First-principles data

When silicon-site boron in 4H-SiC (4H polytype, charge 0, spin 1/2, on the hexagonal site of Si, about Cs symmetry, nucleus: C with 4 Si at 1.89 Å, 2.96 Å from the atom with the most spin, mean of 2 alike) is calculated with PBEsol on HSE06 geometries, the isotropic ¹³C hyperfine coupling constant is 8.64 MHz, the dipolar part of the ¹³C hyperfine interaction, (A∥ − A_iso)/2 is 5.59 MHz and the Voronoi atomic spin population ρ is 0.051 electrons.